Within HSE06 hybrid DFT, Pb27 Sn8 Te36 Ti1 (Pmm2) is found to have a calculated band gap of 0.68 eV.

Ga1 Nb1 Zr1 (I4/mmm) was studied in r2SCAN+rVV10, where its density equals 7.51 g/cm³, its energy above competing phases equals 0 meV/atom, its cohesive energy equals 5.78 eV/atom and its states at Fermi level equals 0.85 per eV per atom.

Within r2SCAN+rVV10, Ag1 Ge2 Te3 (P-1) is found to have a volume of 29.9 Å³/atom.

Within the study of doping limits (r2SCAN, against HSE06's band edges), Ba6 O18 Pt1 Ti5 (P3m1) is found to have a n-type doping limit below the conduction-band bottom of 1.46 eV.

Within r2SCAN meta-GGA, N2 Ti3 Zn1 (P63/mmc) is found to have a surface energy of the lowest termination of the easiest face at the N-rich limit of 1.71 J/m² and a work function of the lowest termination of the easiest face at the N-rich limit of 3.35 eV.

chalcopyrite LiGaTe2 was studied in r2SCAN meta-GGA, where its energy of the cheapest swap of two unlike atoms equals 1.17 eV.

The (201) surface of KCu3Sb2 (C2/m) was studied in r2SCAN meta-GGA (remark: perhaps lowered by a distortion), where its surface energy equals 0.36 J/m2.

Within r2SCAN meta-GGA, Pd1 Y2 Zn1 (Amm2) is found to have a net magnetic moment of 0.00 μB/atom.

Within r2SCAN meta-GGA, the (20-25) facet of Hf2 Ir1 Mn3 (R-3m) is found to have a surface energy of 2.38 J/m2.

Si1 Ta2 (I4/mcm) was studied in r2SCAN meta-GGA, where its shear modulus equals 125 GPa and its Young's modulus equals 317 GPa.

Within HSE06 hybrid DFT, Ag2 O3 Si1 (P212121) is found to have a calculated band gap of 2.03 eV.

Within r2SCAN meta-GGA, the (031) facet of In1 O6 Y3 (P1) is found to have a surface energy of 1.34 J/m2.

TlSb (C2/m) was studied in r2SCAN+rVV10, where its formation energy equals 0.01 eV/atom.

Within r2SCAN meta-GGA, TaFeIr2 (P4/mmm) is found to have a formation energy of -0.52 eV/atom.

ZnRuO4 (Cmmm) was studied in r2SCAN+rVV10, where its net magnetic moment equals 0.00 μB/atom.

Cd3 Hg1 Te4 (P-43m) was studied in GLLB-SC, where its calculated band gap in GLLB-SC equals 0.82 eV. When Cd0.75Hg0.25Te (alloy, F-43m) is measured, the optical gap is 1.15 eV (film, electrodeposited as x = 0.72, annealed at 300 C with Hg loss, optical absorption).

The (131) surface of Sc2WC2 (C2/c) was studied in r2SCAN meta-GGA, where its surface energy equals 1.68 J/m2.

Within r2SCAN meta-GGA, a zinc interstitial defect (Zn(i)) in B2 Ni5 (C2/c) is found to have a change of the cell's net moment with one Zn atom added of 0.00 μB.

Ca8 Cr7 F40 Ga1 (P-1) was studied in r2SCAN+U, where its shear modulus equals 36 GPa and its Young's modulus equals 93 GPa.

Al2 La1 Si2 (P-3m1) was studied in r2SCAN+rVV10, where its net magnetic moment equals 0.00 μB/atom.

A silicon antisite on the selenium site (SiSe) in Ag2 Hg1 S3 Se1 Si1 (Cm) was studied in the study of a defect (r2SCAN, against HSE06's band edges), where its defect's formation energy in mid-gap, under the growth that favours it equals 2.61 eV and its defect's formation energy in mid-gap on its cheapest site, under the growth that favours it equals 2.61 eV.

The (100) facet of O3 Ru1 Sr1 (Pnma) was studied in r2SCAN meta-GGA, where its work function equals 4.37 eV. In experiments on O3 Ru1 Sr1 (Pnma), the work function is 5.3 eV (approximate value).

Within r2SCAN meta-GGA, the (11-20) facet of In3 Ni2 (P-3m1) (spin polarisation off) is found to have a work function of 4.48 eV.

Within r2SCAN meta-GGA, Al1 Ca1 Gd1 O4 (I4mm) is found to have a density of 6.02 g/cm³, an energy above competing phases of 5 meV/atom and a cohesive energy of 6.48 eV/atom.

Hf3 O12 Sr4 Ti1 (P-1) was studied in r2SCAN meta-GGA, where its density equals 7.07 g/cm³, its energy above competing phases equals 12 meV/atom and its cohesive energy equals 6.84 eV/atom.

Within r2SCAN meta-GGA, the (10-2) facet of As4 O15 V2 (P21) is found to have a surface energy of 0.43 J/m2.

The (112) facet of Al5 Ir1 Sc1 (P4/mmm) (sites: 1) was studied in RPA, on RPBE's structures, where its adsorption energy of Cl in the RPA equals -1.99 eV.

B1 Be3 Nb3 (Imm2) was studied in r2SCAN meta-GGA, where its density equals 6.29 g/cm³, its energy above competing phases equals 30 meV/atom, its cohesive energy equals 5.66 eV/atom and its states at Fermi level equals 0.45 per eV per atom.

Al3 Ba1 Sn1 (I4mm) was studied in r2SCAN meta-GGA, where its density equals 4.39 g/cm³, its energy above competing phases equals 40 meV/atom, its cohesive energy equals 3.52 eV/atom and its states at Fermi level equals 0.30 per eV per atom.

The (11-21) surface of Ti3Mn2Rh (P-3m1) was studied in r2SCAN meta-GGA, where its work function equals 3.77 eV.

Within r2SCAN+rVV10, Hg1 Mg1 S1 Se1 (P3m1) is found to have a calculated band gap of 0.79 eV.

Within r2SCAN meta-GGA, Hf1 Ni2 Si1 (P63/mmc) is found to have an elongation of the equilibrium shape of 1, a flatness of the equilibrium shape of 1.07, a share of the equilibrium shape on its main form of face of 30.3 %, a mean surface energy of the equilibrium shape of 2.39 J/m², a formation energy of a 5 nm particle of -0.512 eV per atom and a sphericity of the equilibrium shape of 0.96.